Calculated properties

At the ωB97M-V//r²SCAN+rVV10 with a CCSD(T) cluster correction level, the reaction SiH4(g) + Cl* → H* + SiH3Cl(g) (exchange with a surface group; the two bonds swap partners) at a surface Si atom on chlorine-terminated Si(001)-2×1 surface, in-plane strain +1.5% (positive = tensile) (slab model with a 2.44 nm² lateral cell) (remark: not checked against measurements) shows an activation barrier (from the adsorbed state) of 1.67 eV, a transition-state energy (relative to the separated reactants) of 1.52 eV, a reverse barrier (from the adsorbed products) of 1.68 eV and an overall barrier (largest rise from any state to a later one, desorption included) of 1.67 eV.
According to r²SCAN+rVV10, the reaction O-WF5* + H2O → O-WF4(OH)* + HF (co-reactant's ligand exchange; following O-H* + WF6 → O-WF5* + HF; the grafted W is bonded to one O of the surface) on α-cristobalite SiO2(101) with single silanols (one OH per surface Si) at 4.9 per nm² (slab model with a 1.63 nm² lateral cell) (remark: this method missed its lab check on barriers) has an activation barrier (from the adsorbed state) of 0.75 eV, a transition-state energy (relative to the separated reactants) of 0.01 eV, a reverse barrier (from the adsorbed products) of 0.00 eV and an overall barrier (largest rise from any state to a later one, desorption included) of 0.85 eV.
At the r²SCAN+rVV10 level, the reaction HBpin → B(pin)* + H* (HBpin = pinacolborane) on amorphous Al2O3 with 7.2 OH per nm² (1.11 nm² cell) (remark: this method missed its lab check on barriers; includes a surface proton's move; one patch of a glass that a learned potential made; the slab has a lower form) shows an activation barrier (from the adsorbed state) of 0.89 eV.
According to HSE06-D3(BJ)//r²SCAN+rVV10, the reaction MoCl5 → MoCl5* (in which the surface's Si-N bond parts) on a-Si3N4 with 4.3 NH2/nm² and 4.3 NH/nm² (1.16 nm² of surface per supercell) (remark: r2SCAN+rVV10 missed its lab check on barriers; includes a surface proton's move; its edge-sharing tetrahedra may be unusually reactive; one patch of a glass that a learned potential made; the slab has a lower form) has an activation barrier (from the adsorbed state) of 1.63 eV.
According to ωB97M-V//r²SCAN+rVV10 with a CCSD(T) cluster correction, the reaction Cl* + H* → HCl(g) (recombinative desorption) at the two atoms of one dimer (Ge-Cl and Ge-H) on Ge-monolayer-covered Si(001)-(2×1), H-terminated except at the reaction site (slab model with a 2.36 nm² lateral cell) (remark: r2SCAN+rVV10 missed its lab check on barriers; no saddle was found) has an activation barrier of 2.20 eV.
At the RPBE//r²SCAN+rVV10 level, the reaction Si2H6(g) → SiH3* + SiH3* (dissociative adsorption; the two halves go to facing atoms of two dimer rows) at whichever two nearby dimer atoms give the lowest path (bare Ge and bare Ge) on clean Ge(001)-(2×1) under +1.5% biaxial strain (slab model with a 2.64 nm² lateral cell) (remark: r2SCAN+rVV10 missed its lab check on barriers; a lower path may exist) shows an activation barrier (from the adsorbed state) of 1.04 eV, a transition-state energy (relative to the separated reactants) of 1.40 eV and an overall barrier (largest rise from any state to a later one) of 1.40 eV.